## a 2-atom Ag cluster on Pt(111), lowest flat-lying form
r2SCAN+rVV10 results
remark: the program warned about an electronic state
d_min(Ag-Ag) in the cluster: 2.83 Å
d_min(Pt_surf): 2.71 Å
net Bader charge of the cluster: 0.52 e
μ_spin(cluster), Hirshfeld: 0.0 μB
adhesion energy of the cluster to the support, without cluster relaxation energy (positive = attractive): 4.61 eV

## otherwise H-terminated Si(110), reaction GeH3* + H* → GeH2* + H2(g) (elimination from an adsorbed fragment; the group's H leaves with the other site's H) at two bonded surface atoms (Ge-GeH3 and Ge-H), periodic surface cell, 1.25 nm²
HSE06-D3(BJ)//r2SCAN+rVV10 with a ωB97M-V cluster correction results
remark: not checked against measurements; the path's product lies well above the lowest
overall reaction energy, products separated: 2.00 eV
reaction energy ΔE before by-product desorption, products adsorbed: 1.91 eV
energy needed to release the adsorbed product into the gas phase: 0.09 eV

## β-Ga2O3 (C2/m, no. 12), oxygen–titanium defect pair (O_i–Ti_Ga), most stable configuration of each charge state
r²SCAN results
remark: the pair may not be bound; the supercell may bias an open shell's anisotropy; not checked against measurements
strain derivative of the defect formation energy, dE_f/dε, for biaxial tension in the (001) plane, q = +2, EF at the VBM: -127 meV/%
rate of change of formation energy with axial tensile strain, stress applied along [100] only, charge +2, electron chemical potential at the valence band maximum: 6 meV/%

## MoSi2 (C11b structure) with Mo replaced by Si at the (112)[1-10] STGB, boundary loaded with 2.44 solute atoms per nm²
LAK + Landauer transport results
remark: the same calculation in r2SCAN missed its lab check on pure metals' clean boundaries; may not be converged; sensitive to the cell, as the crystal has few channels
solute contribution to the specific grain boundary resistance: -4.4 fΩ m²
specific resistance (resistance × area): 12.0 fΩ m²
average electron reflection coefficient: 58.3 %
Landauer conductance divided by cross-sectional area: 0.04854 ×10¹⁵ S/m²

## SiH4 adspecies on the Si termination of NiSi2(111)
rev-vdW-DF2 results
Si–H bond length in the adsorbate: 1.49 Å

## monoclinic ZrO2 (P2_1/c, no. 14), silicon atom occupying a zirconium lattice site, charge 0, atom: O with 3 Zr at 2.09 to 2.15 Å, 3.0 Å from the defect
r2SCAN ΔSCF results
remark: such values missed their lab check
O 1s XPS chemical shift vs. the equivalent site in the defect-free crystal: -0.72 eV
O 1s BE shift referenced to the mean over O sites in the pristine host: -0.50 eV
initial-state O 1s binding-energy shift with respect to the corresponding site in the pristine crystal: -0.62 eV
final-state relaxation contribution to the O 1s BE shift from the perfect-lattice value at the same site: -0.10 eV

## gas-phase reaction Pt(acac)2 → Pt(CH3C(O)CHCO)(acac) + CH3, acac: acetylacetonate
RPBE//PBE0-D3(BJ) results
remark: not checked against measurements
ΔH_298K of reaction: 258.5 kJ mol⁻¹

## Al0.75Sc0.25N, layered hexagonal, buckling suppressed by constraint, Ga dopant on 16.7% of cation sites, lattice-matched in plane to wurtzite (0001), biaxially strained by -1%, one SQS supercell (Al28Sc12Ga8N48)
HSE06 on r2SCAN+rVV10 geometries results
remark: not checked against measurements
valence band maximum relative to that of the wurtzite film, aligned at the anions: 1.46 eV
bottom of the conduction band relative to that in the wurtzite film after aligning at the anion sites: -0.38 eV

## amorphous oxide with a metal composition of In:Ga:Zn = 3:1:2, Zn atom (neighbours O at 1.91, 1.99, 2.06 and 2.18 Å; nearest metal Zn at 2.67 Å; 2.04 Å from the defect) at an O vacancy (charge +2; the missing O was bonded to 1 In, 2 Ga and 1 Zn; nearest metals Zn at 2.0 Å, In at 2.1 Å, Ga at 2.2 Å, Ga at 2.3 Å and In at 3.7 Å)
r²SCAN results
remark: not checked against measurements; a learned potential made the glass; includes a lasting rearrangement of the glass; without the cell's charged background, about 0.2 eV higher per unit of positive charge; with the core hole its sign may differ
Zn 1s BE shift (initial state only) vs. mean Zn BE of the defect-free film: 0.34 eV
defect-induced initial-state shift in the Zn 1s binding energy of the same atom: 0.43 eV

## 4H-SiC with SiO2 films on its polar faces (model 3), Si atom (bonded to 3 C at 2.00 to 2.02 Å; 0.0 Å from the defect's centre; 0.4 Å into the 4H-SiC from the interface at the Si face (0001) of 4H-SiC) at a Si dangling bond (backed by three C) (charge -1; 0.4 Å into the 4H-SiC from the interface at the Si face (0001) of 4H-SiC) in a stack
r2SCAN ΔSCF on HSE06 geometries results
remark: atoms' shifts narrowly missed their lab check; one small model of the interface; the frozen core made Si's shifts 12% too large in test molecules
Si 2p CLS vs. the mean BE inside defect-free 4H-SiC: -2.18 eV

## pristine RuAl (110) facet, C atom (in CH3; bonded to 3 H, and to 2 Ru of the surface) of reacted GaMe3 (split into CH3Ga (on Ru), CH3 (on Ru) and CH3 (on Al and Ru)), surface coverage 1.00 nm⁻²
PBEsol ΔSCF on r2SCAN+rVV10 geometries results
remark: its lab check passed, but had no case like this; other products may be lower
C 1s core-level binding energy (CLBE, Fermi-level reference, aligned to one measured peak): 284.02 eV

## monoclinic HfO2, hydrogen–scandium defect pair (H_i–Sc_Hf), μ_tot(q = -1) = 1 μB, μ_tot(q = -2) = 0 μB
r²SCAN results
remark: one charge is never the lowest (negative U); the pair isn't bound at some charges; one vibration describes it poorly; from an extrapolated curve; such values missed their lab check
SHR in charge state -2, from the geometry of charge state -1: 57

## amorphous In-Ga-Zn oxide (In:Ga:Zn = 1:3:6), O atom (neighbours Zn at 1.86 Å (which has 4 O), Zn at 1.90 Å (4 O), Zn at 1.92 Å (4 O)), defect-free, quenched sample 1
r2SCAN ΔSCF results
remark: not checked against measurements; a learned potential made the glass
O 1s core-level binding energy shift relative to the O average in the defect-free film: -0.70 eV

## bond cleavage in HN(CH3)2* yielding N(CH3)2* + H* on ε-TaN(10-11) terminated by N atoms
optB88-vdW//rev-vdW-DF2 results
remark: the same calculation in rev-vdW-DF2 missed its lab check
activation barrier relative to the adsorbed reactant: 0.86 eV
saddle-point energy with respect to the gaseous reactant: -1.14 eV

## cubic BAs (F-43m, no. 216), copper atom occupying a boron lattice site, N_defect = 1e20 cm^-3, charge state -2, free-carrier scattering omitted
r2SCAN + T-matrix and Boltzmann transport results
remark: this method missed its lab check on dopants that give free carriers
κL (300 K, boundary MFP 20 nm): 18.2 W/m-K
κL (300 K, boundary MFP 100 nm): 46.7 W/m-K
κL (300 K, boundary MFP 1000 nm): 88.0 W/m-K

## (111)B-oriented GaAs with a clean 2×2 surface, reaction InCH3(g) → InCH3* (adsorption of a growth species), periodic surface cell, 1.66 nm²
RPBE//r2SCAN+rVV10 results
remark: not checked against measurements; a bond of the slab itself opens
adsorption energy (negative values indicate binding): -0.83 eV

## diamond cubic Si (Fd-3m), Co on Si's site, charge -2, spin 3/2, about Td symmetry, nucleus: Si with 1 Co at 2.31 Å and 3 Si at 2.34 to 2.35 Å, 2.31 Å from the atom with the most spin, mean of 4 alike
PBEsol on HSE06 geometries results
remark: sensitive to the k-mesh; rough, as it's sensitive to the k-mesh; the isotropic part lacks core polarization
²⁹Si a_iso: -5.71 MHz
²⁹Si dipolar hyperfine coupling T (A∥ = a_iso + 2T): -3.67 MHz

## reaction Mo((CH3)3CN)2(N(CH3)2)* → Mo((CH3)3CN)2* + N(CH3)2* on Mo/N-terminated β-Mo2N(001)
r2SCAN+rVV10//rev-vdW-DF2 results
remark: the same calculation in rev-vdW-DF2 missed its lab check; the program warned about an electronic state
activation barrier relative to the adsorbed reactant: 0.75 eV

## a-InGaZnO4 at a low density of 5.53 g/cm³, O atom (bonded to 1 In, 1 Ga and 2 Zn; 3.02 Å from the defect) at interstitial H (charge -1; as H on metal; nearest metals Zn at 1.6 Å, Zn at 1.7 Å, Zn at 2.5 Å, Zn at 2.9 Å and Zn at 3.1 Å)
HSE06 on r2SCAN geometries results
remark: such values missed their lab check; a learned potential made the glass; usually not the lowest form at this charge; includes a lasting rearrangement of the glass
¹⁷O NMR quadrupolar coupling parameter C_Q: 1.83 MHz

## Σ13 (31-40)[0001] symmetric tilt grain boundary in hcp Re
r²SCAN results
remark: this method missed its lab check
grain boundary energy: 1.535 J/m^2
excess volume per area, ΔV/A: 0.32 Å

## Al (Fm-3m), cleavage through a sheet of V on Al sites in the (111) plane, 3.63 V per nm² or 1 per 4 primitive cells of the plane, neutral cell, cut between atomic planes 2.30 Å apart
PBEsol on rescaled r2SCAN geometries results
remark: not checked against measurements; may be of another magnetic state
relaxed W_sep (total for the two surfaces): 2.25 J/m^2

## gaseous SiCl2(PMe3)⁻, doublet, anion of: dichloro(trimethylphosphine)silicon
ωB97X-D3(BJ) results
net atomic charge of silicon in the Hirshfeld scheme: -0.16 e
least positive Hirshfeld partial charge among the chlorine atoms: -0.52 e
highest Hirshfeld charge on any Cl atom: -0.40 e
Hirshfeld charge on the trimethylphosphine ligand: 0.08 e
Si Hirshfeld spin population: 0.72
lowest integrated spin density on a single Cl atom (Hirshfeld partitioning): 0.03

## gaseous TiCp(OMe)2⁺, singlet, cation of: (cyclopentadienyl)dimethoxotitanium
ωB97X-D3(BJ) results
vibrational zero-point energy: 4.631 eV

## cubic Au (Fm-3m, no. 225), substitutional Al on the Au site at the (111) intrinsic stacking fault
r2SCAN (VASP) results
V_rel (far from the fault): -2.8 Å^3

## cubic Cu (Fm-3m, no. 225), cleavage fracture on (310) planes
r²SCAN results
remark: this method missed its lab check; leaves out plastic flow and lattice trapping
Griffith fracture toughness K_Ic (min. over crack front orientations): 0.77 MPa m^0.5
ideally brittle (Griffith) mode I toughness, maximised over crack front orientation: 0.82 MPa m^0.5

## unpassivated TiN(100) surface, reaction SiMe3(NMe2) → SiMe3* + NMe2* (dissociative adsorption), periodic surface cell, 1.16 nm²
r2SCAN+rVV10 results
remark: its electronic state is in doubt
ΔZPE‡ (transition state minus adsorbed state): -0.05 eV
ΔZPE_ads before reaction: -0.01 eV

## O substituting for one Rh atom at a depth of 2.2 Å in Rh(111), O shifts off the site during geometry optimization
RPBE on rescaled rev-vdW-DF2 geometries results
remark: the same calculation in rev-vdW-DF2 missed its lab check on pure metals
O-for-Rh substitutional energy with μ(O) = E(H2O, gas) − E(H2, gas) and μ(Rh) = E(solid Rh) per atom: 3.63 eV
solute segregation energy (zero at the corresponding site 4.3 Å deep, negative where this site is more stable): -0.30 eV

## amorphous oxide with a metal composition of In:Ga:Zn = 1:1:4, O atom (bonded to 2 In and 2 Zn; 3.70 Å from the defect) at interstitial H (charge -1; as a hydroxyl; nearest metals Zn at 2.4 Å, Zn at 2.5 Å, Ga at 2.5 Å, Ga at 2.8 Å and In at 3.2 Å)
r²SCAN results
remark: not checked against measurements; a learned potential made the glass; it may ionize in a larger cell; metals trap two of the electrons, and in HSE06 such forms are almost never as stable as charge +1; includes a lasting rearrangement of the glass; without the cell's charged background, about 0.2 eV higher per unit of positive charge; with the core hole its sign may differ
O 1s BE shift (initial state only) vs. mean O BE of the defect-free film: 0.05 eV
defect-induced initial-state shift in the O 1s binding energy of the same atom: -0.04 eV

## SiBrCl_ads → SiBr_ads + Cl_ads on silicon-terminated TiSi2(111) with the C54 structure
harmonic transition-state theory on optB88-vdW//rev-vdW-DF2 results
remark: the same calculation in rev-vdW-DF2 missed its lab check on barriers; the saddle has no imaginary mode on a rigid slab; the surface itself rearranges
log₁₀ of the forward rate constant kf (s⁻¹) at 200 °C: 6.6
log₁₀ of the forward rate constant kf (s⁻¹) at 300 °C: 7.6
log₁₀ of the forward rate constant kf (s⁻¹) at 400 °C: 8.3
log₁₀(k_−1/s⁻¹), reverse step, per site with θ = 1 for each reacting adsorbate, T = 300 °C: 9.5

## W(110) (clean surface), reaction SiH2(NEt2)2 → SiH(NEt2)2* + H* (SiH2(NEt2)2 = bis(diethylamino)silane) at a full inhibitor layer of aniline (bound by aniline → C6H6N* + ½ H2; 2.0 per nm²), less one molecule per cell,, 1.48 nm² supercell, gas pressure 10 Pa
transition-state theory on optB88-vdW//r2SCAN+rVV10 results
remark: not checked against measurements; assumes that the H is carried off; with estimated vibrations
log₁₀ of the net reaction rate per surface site (s⁻¹) at 150 °C, side reactions ignored: 4.3
log₁₀ of the net reaction rate per surface site (s⁻¹) at 250 °C, side reactions ignored: 4.2
log₁₀ of the net reaction rate per surface site (s⁻¹) at 350 °C, side reactions ignored: 4.2

## single Au atom on free-standing ML 1T-HfS2 with a top-bottom S vacancy pair at the shortest possible separation, at its adsorption site
r2SCAN+rVV10 results
QTAIM charge of Au: -0.65 e
atomic moment of gold by Hirshfeld analysis: 0.03 μB
net magnetic moment (spin): 1 μB
nearest-neighbor Au–Hf distance: 2.77 Å

## polar orthorhombic (Pca21) Hf0.5Zr0.5O2 with Gd on 6.25% of the cation sites and compensating vacancies on 1.56% of the O sites, (001) film at 0% biaxial strain, one quasi-random Hf15Zr15Gd2O63 cell
LDA results
remark: not checked against measurements
lattice constant a: 5.213 Å
lattice constant b: 5.015 Å
c-axis lattice parameter: 5.045 Å